Calculated properties

We ran derived from perturbation theory for the dielectric response (r2SCAN) on TlIClF [P21/m] and found that its difference between the two highest principal refractive indices is 0.416.

When Lu2(CN2)Br4 [C2/m] is calculated with derived from perturbation theory for the dielectric response (r2SCAN), the difference between the two highest principal refractive indices is 0.259.

We ran derived from perturbation theory for the dielectric response (r2SCAN) on IrICl2 [C2/m] and found that its difference between the two highest principal refractive indices is 0.133.

We ran derived from perturbation theory for the dielectric response (r2SCAN) on Lu2S2BrCl [Pmm2] and found that its difference between the two highest principal refractive indices is 0.067.

We ran derived from perturbation theory for the dielectric response (r2SCAN) on LuOI [P4/nmm] and found that its difference between the two highest principal refractive indices is 0.000.